Computed values

formula	case	method	bond length Ir-H [Å]	shortest bond length Ir-Ir [Å]	longest bond length Ir-Ir [Å]
Ir(111), with a quarter layer of O in fcc hollows (2×2)	surface Ir atom (bonded to H and 9 Ir; 1.2 Å below the adsorbate-free surface's top heavy atom) beside intact adsorbed C2H6, coverage 0.98 per nm²	r2SCAN+rVV10	2.00	2.70	2.72